First-principles data

At the PBE0-D3(BJ)//ωB97X-D3(BJ) level, the gas-phase ligand exchange Ga(CH3)3 + TiCl4 → Ga(CH3)2Cl + Ti(CH3)Cl3 (remark: not checked against measurements; a lower saddle may exist) shows a relative enthalpy ΔH of the singlet TS in step 1 of 2 at 298 K (separated reactants as zero) of -1.0 kJ mol⁻¹.
According to hybrid DFT (HSE06), a B_Al-V_Al pair in Al1 N1 (charge -2, spin 1/2, about C1 symmetry, nucleus: N with 4 Al at 1.88 to 1.90 Å, 2.91 Å from the atom with the most spin) has a ¹⁴N Fermi contact hyperfine constant of 2.64 MHz, a ¹⁴N anisotropic hyperfine constant b (A∥ = a + 2b) of 1.40 MHz, a quadrupolar coupling constant CQ for nitrogen-14 of -0.07 MHz, a spin-up minus spin-down electron count in the atom's Voronoi cell of 0.022 electrons, a s contribution to the site's PAW-sphere spin magnetisation of 0.001 electrons and a net p-electron spin within the atom's projector augmented-wave sphere of 0.016 electrons.
At the RPBE level, Cd impurity at the Σ7 (321)[-111] symmetric tilt grain boundary of face-centered cubic Al (solute coverage of one atom per 1.19 nm²) (remark: only its sign in r2SCAN was checked against measurements) shows a Rice-Wang change in work of separation per solute atom, solute at its most stable site on either fracture surface (negative if embrittling) of -0.46 eV.
At the hybrid DFT (HSE06) level, a Cl_O-F_O pair in m-ZrO2 (ground-state structure at each charge state q) (remark: not checked against measurements) shows a (0/1+) thermodynamic transition level above the valence band edge of 4.92 eV, a d(ET − EV)/dp, +1/0 level of 2 meV/GPa and a pressure coefficient of EC − ε(+1/0) of -5 meV/GPa.
At the r2SCAN+rVV10//rev-vdW-DF2 level, the dissociation step SiCl2SiCl3(a) → SiCl3(a) + SiCl2(a) on the Si-terminated C49-TiSi2(021) slab (bulk cell with a < c < b) (remark: the same calculation in rev-vdW-DF2 missed its lab check) shows a transition-state energy relative to the adsorbed reactant of 0.75 eV.
According to ωB97M-V//ωB97X-D3(BJ), the gas-phase dissociation S(OH)(OEt)⁻ (rearranged) → S(OEt)⁻ + OH (remark: not checked against measurements) has a 0 K dissociation energy of 2.63 eV.
According to DFT (PBEsol), Ni in Fm-3m, cubic (sheared along [1-10] on (110), cell otherwise free to relax) has an elastic strain energy per atom at a shear strain of 1.4% of 0.5 meV atom⁻¹, an elastic strain energy per atom at a shear strain of 3.5% of 2.7 meV atom⁻¹, an elastic strain energy per atom at a shear strain of 7% of 10.7 meV atom⁻¹, an elastic strain energy per atom at a shear strain of 10.5% of 23.1 meV atom⁻¹, an elastic strain energy per atom at a shear strain of 14% of 38.7 meV atom⁻¹ and an elastic strain energy per atom at a shear strain of 17.5% of 56.3 meV atom⁻¹.
According to DFT (r2SCAN), an O atom (bonded to 2 Ga and 1 Zn; 3.16 Å from the defect) at an O vacancy (charge 0; the missing O was bonded to 1 In and 3 Zn; nearest metals In at 1.4 Å, Zn at 1.7 Å, Zn at 2.1 Å, Zn at 2.4 Å and Ga at 3.7 Å) in amorphous InGaZnO4 (cooled at 270 K/ps) (remark: not checked against measurements; a learned potential made the glass; with the core hole its sign may differ) has an initial-state O 1s core-level binding energy shift relative to the O average in the defect-free film of 0.74 eV and an O 1s binding energy shift in the initial-state approximation, relative to the same atom without the defect of 0.17 eV.
At the DFT (PBEsol) level, the band of the bend of SiH bonded to three Si (the higher in wavenumber of 2 such; one mode per cell) at the reacting site after the step Si2H5* → SiH* + SiH4(g) (at two bonded surface atoms (Si-Si2H5 and Si-H)) on otherwise H-passivated (110) surface of Si (slab model with a cell area of 1.3 nm²) (remark: the product may have lower forms) shows a harmonic frequency ω of 603 cm⁻¹.
At the r2SCAN + spin-orbit coupling level, P1 V1 Zr1 in Pnma, orthorhombic (r2SCAN-relaxed structure, b < a < c) shows a product of bulk resistivity and electron mean free path for current along a, with constant mean free path of 20.0 ×10⁻¹⁶ Ω m², a (ρ₀λ)_b, constant mean free path of 25.7 ×10⁻¹⁶ Ω m², a ρ₀λ product along c (constant mean free path approximation) of 22.2 ×10⁻¹⁶ Ω m² and a ρλ (constant λ, from direction-averaged σ) of 22.4 ×10⁻¹⁶ Ω m².
At the HSE06 on r2SCAN+rVV10 geometries level, polar orthorhombic (Pca21) HfO2 with In on 6.25% of the cation sites and Nb on 6.25% of the cation sites (stress-free, one quasi-random Hf28In2Nb2O64 cell) (remark: not checked against measurements) shows a calculated VBM–CBM gap (counting any defect levels) of 4.67 eV.
According to rev-vdW-DF2, the reaction CH3CH2CH2* → CH3CHCH2* + H* on Si-terminated tetragonal MoSi2(112) (remark: this method missed its lab check; the barrier may be too low, as DFT didn't follow the whole path) has a transition-state energy relative to the adsorbed reactant of 1.74 eV.